According to r²SCAN, Co10AlB3 (Fm-3m, No. 225) has a shear modulus of 82 GPa and a Young's modulus of elasticity of 220 GPa. According to r²SCAN+rVV10, Pb4OSe3 (Pm-3m, No. 221) has a shear modulus of 30 GPa and a Young's modulus of elasticity of 76 GPa. According to r²SCAN+rVV10, rhombohedral CsGeBr3 (R3m, No. 160) has a shear modulus of 10 GPa and a Young's modulus of elasticity of 24 GPa. According to r²SCAN, Ni4Sn7As6 (R-3, No. 148) has a shear modulus of 37 GPa and a Young's modulus of elasticity of 97 GPa. At the PBEsol level, Co8AlSi4 (R-3m, No. 166) shows a shear modulus of 95 GPa and a Young's modulus of elasticity of 251 GPa. At the PBEsol level, TiTaCo6 (Fm-3m, No. 225) shows a shear modulus of 138 GPa and a Young's modulus of elasticity of 352 GPa. At the r²SCAN level, Mn3GeC (Pm-3m) shows a shear modulus of 62 GPa and a Young's modulus of elasticity of 154 GPa. According to PBEsol, FeRuSi (Pnma) has a shear modulus of 128 GPa and a Young's modulus of elasticity of 333 GPa. According to r²SCAN+rVV10, Rb4CuPdS4 (C2/m) has a shear modulus of 17 GPa and a Young's modulus of elasticity of 44 GPa. At the r²SCAN+U+rVV10 level, CuIr2O6 (C2/m, No. 12) shows a shear modulus of 57 GPa and a Young's modulus of elasticity of 152 GPa. According to PBEsol, CoNi2Cu2 (R-3m) has a shear modulus of 89 GPa and a Young's modulus of elasticity of 233 GPa. According to r²SCAN, Fe4Rh3Pd (Im-3m) has a shear modulus of 51 GPa and a Young's modulus of elasticity of 141 GPa. According to r²SCAN+U, NiFe2O4 (Imma, No. 74) has a shear modulus of 73 GPa and a Young's modulus of elasticity of 193 GPa. Measurements on NiFe2O4 (Fd-3m) find a Young's modulus of 180 GPa. Measurements on NiFe2O4 (trevorite, Fd-3m) find a shear modulus of 71.3 GPa (ultrasonic). According to r²SCAN, Lu2TiTa2Ru10Sn5 (I4/mmm, No. 139) has a shear modulus of 114 GPa and a Young's modulus of elasticity of 289 GPa. At the r²SCAN+U level, MnFeBO4 (Pnma, No. 62) shows a shear modulus of 96 GPa and a Young's modulus of elasticity of 247 GPa. At the r²SCAN level, Ni5AlP (P4/mmm, No. 123) shows a shear modulus of 104 GPa and a Young's modulus of elasticity of 267 GPa. At the r²SCAN level, Li6Ni2CuN3 (C2/m, No. 12) shows a shear modulus of 46 GPa and a Young's modulus of elasticity of 116 GPa. According to r²SCAN, Mn3Pd2 (Immm) has a shear modulus of 63 GPa and a Young's modulus of elasticity of 161 GPa. According to r²SCAN, Mn4CoIr3 (P63/mmc, No. 194) has a shear modulus of 98 GPa and a Young's modulus of elasticity of 249 GPa. According to r²SCAN+rVV10, MnAlO3(OH) (Pm) has a shear modulus of 151 GPa and a Young's modulus of elasticity of 364 GPa. According to r²SCAN+U, Mn2FeAlO6 (R3) has a shear modulus of 92 GPa and a Young's modulus of elasticity of 240 GPa. At the r²SCAN level, SrYAlTiO6 (P21, No. 4) shows a shear modulus of 114 GPa and a Young's modulus of elasticity of 285 GPa. At the r²SCAN level, Ti3CrMn2C (Fd-3m, No. 227) shows a shear modulus of 107 GPa and a Young's modulus of elasticity of 248 GPa. At the r²SCAN level, Ga4As3N (P-43m) shows a shear modulus of 52 GPa and a Young's modulus of elasticity of 130 GPa. According to PBEsol, ThCr2GeC (Cmcm, No. 63) has a shear modulus of 75 GPa and a Young's modulus of elasticity of 193 GPa. According to PBEsol, MnSi2P4 (Cm) has a shear modulus of 81 GPa and a Young's modulus of elasticity of 199 GPa. According to r²SCAN, Tl2BaGeTe4 (P-421c, No. 114) has a shear modulus of 8 GPa and a Young's modulus of elasticity of 20 GPa. According to r²SCAN, AgFe3S5 (P21, No. 4) has a shear modulus of 16 GPa and a Young's modulus of elasticity of 40 GPa. According to PBEsol, Na2FeN2 (Ibam, No. 72) has a shear modulus of 34 GPa and a Young's modulus of elasticity of 87 GPa. At the r²SCAN level, Mn2CoRu5 (Pmm2, No. 25) shows a shear modulus of 123 GPa and a Young's modulus of elasticity of 311 GPa. At the r²SCAN level, Sc2ZrFe3Ge3 (Pnma, No. 62) shows a shear modulus of 71 GPa and a Young's modulus of elasticity of 176 GPa. According to r²SCAN, PtBe (P213) has a shear modulus of 75.1 GPa and a Young's modulus of elasticity of 201 GPa.